Compound, Space group, Theory, Cell volume per atom [Å3/atom]
Na5 Sb2, #166, DFT-r2SCAN, 29.1
Mo2 O15 Te2 W1, #1, DFT-r2SCAN, 12.3
ScInSb2O6, R3, r²SCAN+rVV10, 16.3
Re1 Sb1 Ta1 Tc1, #129, r²SCAN+rVV10, 16.2
Nb1 Re2 V1, #225, DFT-PBE, 15.2
MgCdO2, R-3m, DFT-r2SCAN, 11.2